Calculated properties

## Si-terminated tetragonal WSi₂(112) with one W atom 1.2 Å below the surface replaced by Rh
rev-vdW-DF2 results
signed vertical distance of Rh above the clean slab's top atoms: -1.40 Å
off-centre displacement of the rhodium atom: 0.19 Å
nearest Rh–Si separation: 2.45 Å
QTAIM charge of Rh: -0.88 e
maximal displacement magnitude among host atoms: 0.21 Å

## zinc blende ZnO with Sc on 8.33% of the cation sites and compensating vacancies on 4.17% of the cation sites, stress-free, one quasi-random Zn42Sc4O48 cell
r²SCAN+rVV10 results
crystal volume per cation-sublattice site: 23.41 Å3

## reaction Al(CH3CH(CH2)CH3)(acac)* → Al(acac)* + CH3CH(CH2)CH3* on Al-terminated NiAl(100), acac: acetylacetonate
r²SCAN+rVV10//rev-vdW-DF2 results
remark: this method puts whole depositions too far uphill
reaction energy at infinite separation of the adsorbed species: 0.57 eV

## SiF₃-NHSiF₃ + H2O reaction in aqueous solution (Si–N cleavage, silicon nitride cluster model), 3 additional explicit water molecules, pure water, associative mechanism
r²SCAN-D4/SMD//B3LYP-D4 results
remark: this method missed its lab check; ωB97M-V's Si-N barriers are far below those from measured etch rates
Gibbs free energy of activation ΔG‡ at 25 °C for the greatest climb from the reactants or any previously reached minimum: 29.3 kJ mol⁻¹
log10 of the pseudo-first-order Eyring rate constant per bond in s⁻¹ at 25 °C in pure water: 7.7

## HfZrO4 (Pc), Si on Hf's site next to interstitial O, polar orthorhombic phase, Hf and Zr in alternate (001) planes, charge -1, spin 1/2, about C1 symmetry, nucleus: O with 1 Si at 1.75 Å, 1 O at 1.98 Å and 2 Zr at 2.14 to 2.29 Å, part of the defect and with the most spin
r²SCAN on HSE06 geometries results
remark: this charge is never the stable one; in a test radical the isotropic part was over 25% off the all-electron value
¹⁷O isotropic hyperfine coupling constant: -93.7 MHz
anisotropic ¹⁷O hyperfine coupling constant b (A∥ = a + 2b): -79.4 MHz

## Ga₂O₃ in the amorphous state, Ga atom (bonded to 5 O; 3.52 Å from the defect) at interstitial H (charge -1; as H on metal; nearest metals Ga at 1.6 Å, Ga at 2.5 Å, Ga at 3.0 Å, Ga at 3.2 Å and Ga at 3.3 Å)
LAK on r²SCAN geometries results
remark: such values missed their lab check; a learned potential made the glass; usually not the lowest form at this charge; includes a lasting rearrangement of the glass; the sign means little, as η is near 1
NQCC C_Q for Ga-71: 24.1 MHz

## β-Si₃N₄ (P6₃/m), Fe interstitial (Feᵢ), global-minimum configuration found for each charge state
DD-r²SCAN results
remark: the supercell may bias an open shell's anisotropy; not checked against measurements
lowest of the three principal elastic dipole components, charge +2, Fermi level pinned to the VBM (positive = lattice dilation): 0.8 eV
intermediate principal value of the elastic dipole tensor (positive = expansive) for charge state +2, Fermi level at the VBM: 4.3 eV
maximum principal elastic dipole, charge +2, EF − E_VBM = 0 (positive for expansion): 5.7 eV

## α-quartz SiO₂ (P3₂21), C–F defect pair (C(O)–F(O)), N↑ − N↓ equivalent to 0 μB at q = +1 and 1 μB at q = 0
r²SCAN results
remark: this method missed its lab check
donor level (1+/0) above Ev: 0.65 eV
donor level (1+/0) below Ec: 5.95 eV

## first intermediate in the aqueous cleavage of the Ge-Ge bond of Ge(GeH3)(OH)2-GeH3 (a cluster model of germanium) by F⁻, 6 further explicit waters, etchant at 1 mol/L, associative path; at this point: adduct
ωB97M-V/SMD//B3LYP-D4 results
Ge(central)–Ge(leaving) Wiberg index: 0.93
q_IAO(central Ge): 0.94 e
IAO charge on the leaving Ge: 0.25 e
Ge-F Wiberg bond order (new bond): 0.27

## Ge(111) terminated with one H per outermost Ge atom, etch step I(g) → I (on its neighbour Ge), with the surface's Ge-Ge parted (the first reaction of I• near the Ge-Ge back bond of (*Ge)GeI3; once the site has reacted with 2 HI), cell area 1.25 nm²
r²SCAN+rVV10 results
remark: its electronic state is in doubt
r(Ge-I) at the TS, bond formed: 3.78 Å
lower bound on the magnitude of the transition-state imaginary frequency: 48 cm-1

## non-crystalline In–Ga–Zn oxide with [In]:[Ga]:[Zn] = 2:1:1, O atom (bonded to 3 In; 2.89 Å from the defect) at an O vacancy holding one H (charge -1; as H on metal; the missing O was bonded to 1 In, 1 Ga and 1 Zn; nearest metals Ga at 1.5 Å, In at 1.8 Å, Zn at 2.1 Å, In at 3.6 Å and In at 3.6 Å)
HSE06 on r²SCAN geometries results
remark: such values missed their lab check; a learned potential made the glass; it may ionize in a larger cell; metals trap two of the electrons, and in HSE06 such forms are almost never as stable as charge +1
C_Q (e²qQ/h) of ¹⁷O: 4.89 MHz

## amorphous In-Ga-Zn oxide (In:Ga:Zn = 10:1:1), O atom (neighbours Ga at 1.89 Å (which has 3 O), In at 2.14 Å (5 O), In at 2.29 Å (5 O), In at 2.29 Å (6 O); 2.27 Å from the defect) at an O vacancy (charge 0; the missing O was bonded to 2 In and 1 Ga; nearest metals Ga at 1.5 Å, In at 1.6 Å, In at 2.3 Å, In at 3.2 Å and In at 3.5 Å)
HSE06 ΔSCF on r²SCAN geometries results
remark: not checked against measurements; a learned potential made the glass
O 1s chemical shift in binding energy, referenced to the average of all O sites in the defect-free film: 0.68 eV

## clean α-Al₂O₃(1-102) slab, S atom (bonded to H and C, and to Al of the surface; donating an H bond to O) of intact adsorbed EtSH, adsorbate coverage of 0.82 per nm²
PBEsol ΔSCF on r²SCAN+rVV10 geometries results
remark: its lab check passed, but had no case like this; at best metastable, as a reacted form is lower
BE(S 2p3/2) relative to E_vac of the surface prior to adsorption (single-line experimental calibration): 168.80 eV

## hydrogen interstitial near the interface between monoclinic HfO₂(001) and amorphous SiO₂, 0.2 Å into the amorphous SiO2 from interface 2, bonded to 1 O at charge +2, bonded to 1 Hf + 1 Si at charge -1, Fermi level at the VBM of monoclinic HfO2, against H2 molecules
HISS results
remark: one site in one model; includes a wider rearrangement of the stack; its rebonding leaves an atom further out short of a bond; the H stays a proton, with its electrons on the stack's own atoms; not checked against measurements
formation energy of the defect with charge q = 0: 1.80 eV

## AlN in the P63mc structure containing 6.7×10²⁰ oxygen impurities per cubic centimeter on 1.39% of the nitrogen lattice positions, periodic dopants in charge state q = 0, undoped lattice parameters from r2SCAN, w/o SOC
LAK on r²SCAN geometries results
remark: not checked against measurements
conduction band edge shift ΔEc on doping (lowest split level): -0.196 eV
fraction of conduction-band-edge spectral weight in the lowest of the split levels: 87 %
ΔEC on doping, 2nd-lowest sublevel of the split edge: 0.482 eV
spectral weight carried by the second-lowest level arising from the conduction-band-edge splitting: 9 %

## O₃ on the Ru(10-15) surface at a 2,3-dimethyl-1,3-butadiene precoverage of 1.2 molecules nm⁻², 1.69 nm² cell, dmbd: 2,3-dimethylbutadiene
rev-vdW-DF2 results
remark: this method missed its lab check on clean surfaces; includes a transfer of charge that depends on the cell, and is probably overstated; an adsorbed state may be short-lived; only a state on top of the layer, and a chemisorbed one may have been missed; it may split as it lands
adsorption energy (negative values indicate binding): -0.70 eV